Simulation summary

compound, symmetry, system, functional, remark, result
hexagonal niobium nitride (NbN), "P6̄m2, no. 187", "In in solid solution, rich limits set by the pure elements or spontaneous vacancies, ignoring other compounds", PBEsol on r2SCAN geometries, not checked against measurements, "Q_int (equilibrium, Nb-rich, from the most stable site) 11.70 eV; Q_int (equilibrium, N-rich, from the most stable site) 14.36 eV"
tetragonal molybdenum disilicide (MoSi₂), "I4/mmm, no. 139", "V in solid solution, rich limits set by the pure elements or spontaneous vacancies, ignoring other compounds", r2SCAN, not checked against measurements; may not be converged with the cell's size; this route is in doubt, "Q_int (equilibrium, Mo-rich, from the most stable site) 6.59 eV; Q_int (equilibrium, Si-rich, from the most stable site) 8.00 eV"
cubic trimolybdenum silicide (Mo₃Si), "Pm3̄n, no. 223", "Ru in solid solution, rich limits set by the pure elements or spontaneous vacancies, ignoring other compounds", RPBE on r2SCAN geometries, not checked against measurements, "Q_int (equilibrium, Mo-rich, from the most stable site) 6.56 eV; Q_int (equilibrium, Si-rich, from the most stable site) 6.91 eV"
trigonal divanadium nitride (V₂N), "P3̄1m, no. 162", "Ag in solid solution, rich limits set by the pure elements or spontaneous vacancies, ignoring other compounds", PBEsol on r2SCAN geometries, not checked against measurements, "Q_int (equilibrium, V-rich, from the most stable site) 4.20 eV; Q_int (equilibrium, N-rich, from the most stable site) 5.88 eV"
cubic zirconium carbide (ZrC), "Fm3̄m, no. 225", "Au in solid solution, rich limits set by the pure elements or spontaneous vacancies, ignoring other compounds", r2SCAN, not checked against measurements, "Q_int (equilibrium, Zr-rich, from the most stable site) 7.18 eV; Q_int (equilibrium, C-rich, from the most stable site) 6.03 eV"
orthorhombic nickel monosilicide (NiSi), "Pnma, no. 62", "Cr in solid solution, rich limits set by the pure elements or spontaneous vacancies, ignoring other compounds", PBEsol on r2SCAN geometries, not checked against measurements, "Q_int (equilibrium, Ni-rich, from the most stable site) 3.59 eV; Q_int (equilibrium, Si-rich, from the most stable site) 4.65 eV"
IrSi, Pnma, "dissolved Zn, rich limits set by the pure elements or spontaneous vacancies, ignoring other compounds", PBEsol on r2SCAN geometries, not checked against measurements, "Q_int (equilibrium, Ir-rich, from the most stable site) 2.22 eV; Q_int (equilibrium, Si-rich, from the most stable site) 2.90 eV"
NiSi2, Fm-3m, "dissolved Sn, rich limits set by the pure elements or spontaneous vacancies, ignoring other compounds", r2SCAN, not checked against measurements, "Q_int (equilibrium, Ni-rich, from the most stable site) 6.68 eV; Q_int (equilibrium, Si-rich, from the most stable site) 6.52 eV"
ZrN, Fm-3m, "dissolved Os, rich limits set by the pure elements or spontaneous vacancies, ignoring other compounds", r2SCAN, not checked against measurements, "Q_int (equilibrium, Zr-rich, from the most stable site) 5.71 eV; Q_int (equilibrium, N-rich, from the most stable site) 6.81 eV"
orthorhombic titanium disilicide (TiSi₂), "Cmcm, no. 63", "Li in solid solution, rich limits set by the pure elements or spontaneous vacancies, ignoring other compounds", RPBE on r2SCAN geometries, not checked against measurements, "Q_int (equilibrium, Ti-rich, from the most stable site) 4.59 eV; Q_int (equilibrium, Si-rich, from the most stable site) 3.90 eV"
hexagonal vanadium nitride (VN), "P6̄m2, no. 187", "Mn in solid solution, rich limits set by the pure elements or spontaneous vacancies, ignoring other compounds", r2SCAN, not checked against measurements; this route is in doubt, "Q_int (equilibrium, V-rich, from the most stable site) 7.57 eV; Q_int (equilibrium, N-rich, from the most stable site) 10.28 eV"
cubic tungsten mononitride (WN), "Pm3̄m, no. 221", "Sc in solid solution, rich limits set by the pure elements or spontaneous vacancies, ignoring other compounds", r2SCAN, not checked against measurements; this route is in doubt, "Q_int (equilibrium, W-rich, from the most stable site) 7.39 eV; Q_int (equilibrium, N-rich, from the most stable site) 7.39 eV"
trigonal tantalum hemicarbide (Ta₂C), "P3̄m1, no. 164", "Rh in solid solution, rich limits set by the pure elements or spontaneous vacancies, ignoring other compounds", r2SCAN, not checked against measurements, "Q_int (equilibrium, Ta-rich, from the most stable site) 6.54 eV; Q_int (equilibrium, C-rich, from the most stable site) 7.64 eV"
hexagonal hafnium diboride (HfB₂), "P6/mmm, no. 191", "Cr in solid solution, rich limits set by the pure elements or spontaneous vacancies, ignoring other compounds", PBEsol on r2SCAN geometries, not checked against measurements; may not be converged with the cell's size; this route is in doubt, "Q_int (equilibrium, Hf-rich, from the most stable site) 8.03 eV; Q_int (equilibrium, B-rich, from the most stable site) 11.27 eV"
orthorhombic rhodium silicide (RhSi), "Pnma, no. 62", "In in solid solution, rich limits set by the pure elements or spontaneous vacancies, ignoring other compounds", optB86b-vdW on r2SCAN geometries, not checked against measurements, "Q_int (equilibrium, Rh-rich, from the most stable site) 5.41 eV; Q_int (equilibrium, Si-rich, from the most stable site) 4.37 eV"
Pd2Si, P-62m, "dissolved Nb, rich limits set by the pure elements or spontaneous vacancies, ignoring other compounds", r2SCAN, "not checked against measurements; a lower, disordered structure isn't counted; this route is in doubt", "Q_int (equilibrium, Pd-rich, from the most stable site) 3.71 eV; Q_int (equilibrium, Si-rich, from the most stable site) 3.81 eV"
NbSi2, P6222, "dissolved Fe, rich limits set by the pure elements or spontaneous vacancies, ignoring other compounds", PBEsol on r2SCAN geometries, not checked against measurements, "Q_int (equilibrium, Nb-rich, from the most stable site) 2.93 eV; Q_int (equilibrium, Si-rich, from the most stable site) 3.90 eV"
cubic trinickel silicide (Ni₃Si), "Pm3̄m, no. 221", "Na in solid solution, rich limits set by the pure elements or spontaneous vacancies, ignoring other compounds", optB86b-vdW on r2SCAN geometries, not checked against measurements, "Q_int (equilibrium, Ni-rich, from the most stable site) 5.13 eV; Q_int (equilibrium, Si-rich, from the most stable site) 4.95 eV"